## Ti on Si's site with added H near the interface of nitrided SiO2 on the polar faces of 4H-SiC, d = 3.1 Å into 4H-SiC, interface 1, 4H-SiC (0001) (Si face)/nitrided SiO2
TASK results
remark: one site in one model; shallow levels aren't counted; its depth differs with its charge
most stable defect charge state at the valence-band edge of 4H-SiC: 1 e
lowest-formation-energy charge state at the 4H-SiC conduction band minimum: -1 e